Simulation summary

Compound & Space group & Case & Theory & Electronic permittivity, as AMSET was given it \\
\hline
NaGaSb$_{4}$ & Pnma & temperature: 600, bands: hse06, carriers: electrons, doping: 19 & perturbation theory (r2SCAN) & 14.6 \\
Tl$_{4}$Ni$_{3}$PdO$_{14}$ & R$\bar{3}$m & temperature: 900, bands: hse06, carriers: electrons, doping: 19 & perturbation theory (r2SCAN+U) & 11.3 \\
PbSn$_{2}$GeTe$_{4}$ & Pm & - & perturbation theory (r2SCAN) & 19.5 \\
RbBaYWO$_{6}$ & F$\bar{4}$3m & temperature: 900, bands: hse06, carriers: electrons, doping: 19 & perturbation theory (r2SCAN) & 4.3 \\
Cu$_{2}$CdSiTeSe$_{3}$ & Cm & - & perturbation theory (r2SCAN) & 9.1 \\
YBiTe$_{3}$ & R$\bar{3}$m & temperature: 600, bands: hse06, carriers: holes, doping: 19 & perturbation theory (r2SCAN) & 13.8 \\
ordered W$_{0.5}$Mo$_{0.5}$Te$_{2}$ & P$\bar{6}$m2 & temperature: 900, bands: hse06, carriers: electrons, doping: 19 & perturbation theory (r2SCAN) & 14.9 \\
Ag$_{2}$In$_{2}$Te$_{3}$S & C2 & - & perturbation theory (r2SCAN) & 9.0 \\
BaTlBi & P3m1 & temperature: 300, bands: hse06, carriers: holes, doping: 19 & perturbation theory (r2SCAN) & 19.8 \\
TlPb4LaSe6 & I41/amd & temperature: 600, bands: hse06, carriers: holes, doping: 19 & perturbation theory (r2SCAN) & 13.3 \\
Cu$_{6}$HfTaTe$_{7}$I & R3m & temperature: 300, bands: hse06, carriers: electrons, doping: 19 & perturbation theory (r2SCAN) & 8.2 \\
γ′-GaSe & - & temperature: 900, bands: hse06, carriers: holes, doping: 19 & perturbation theory (r2SCAN) & 6.8 \\
chalcopyrite MgGeSb$_{2}$ & - & temperature: 900, bands: hse06, carriers: electrons, doping: 19 & perturbation theory (r2SCAN) & 13.0 \\
GaGe2SbTe6 & P312 & - & perturbation theory (r2SCAN) & 16.1 \\
Ba$_{2}$GeAs$_{2}$P$_{2}$ & I2$_{1}$2$_{1}$2$_{1}$ & temperature: 600, bands: hse06, carriers: electrons, doping: 19 & perturbation theory (r2SCAN) & 9.9 \\
HgAs$_{4}$ & P2$_{1}$2$_{1}$2$_{1}$ & temperature: 600, bands: hse06, carriers: electrons, doping: 19 & perturbation theory (r2SCAN) & 14.2 \\
Tl$_{2}$In$_{2}$Ga$_{2}$Te$_{9}$ & P$\bar{4}$ & temperature: 600, bands: hse06, carriers: electrons, doping: 19 & perturbation theory (r2SCAN) & 12.6 \\
Bi$_{2}$GaAsTe$_{6}$ & R3 & temperature: 900, bands: hse06, carriers: holes, doping: 19 & perturbation theory (r2SCAN) & 15.9 \\
PbBiTe$_{4}$ & R$\bar{3}$m & temperature: 600, bands: hse06, carriers: holes, doping: 19 & perturbation theory (r2SCAN) & 25.1 \\
Cd$_{4}$Sb$_{4}$AsP$_{3}$ & C2 & temperature: 600, bands: hse06, carriers: electrons, doping: 19 & perturbation theory (r2SCAN) & 11.5 \\
BaGe$_{2}$As$_{2}$ & P4$_{2}$mc & temperature: 300, bands: hse06, carriers: electrons, doping: 19 & perturbation theory (r2SCAN) & 12.4 \\
ordered Ba$_{0.25}$Ca$_{0.75}$Se & R$\bar{3}$m & temperature: 300, bands: hse06, carriers: holes, doping: 19 & perturbation theory (r2SCAN) & 5.1 \\
InSnAsSe & R3m & temperature: 300, bands: hse06, carriers: electrons, doping: 19 & perturbation theory (r2SCAN) & 10.1 \\
RbSn$_{3}$Sb$_{3}$ & Pnma & temperature: 900, bands: hse06, carriers: electrons, doping: 19 & perturbation theory (r2SCAN) & 12.9 \\